Simulation summary

| compound | symmetry | case | method | near-Fermi-level density of states (DOS, window half-width ≈ 0.2 eV) [states/eV per atom] |
|---|---|---|---|---|
| In₄NAs₃ | P3m1 | constrained to the In₄NP₃ lattice | r2SCAN+SOC | 0.057 |